Simulation summary

According to PET-OMat-S (machine-learned potential), WV₂O₆ (P4₂/mnm, tetragonal) (+0.75% uniaxial strain along [100]) has an E_strain of 0.283 meV atom⁻¹ and an applied uniaxial stress (σ > 0 for tension) of 1.086 GPa.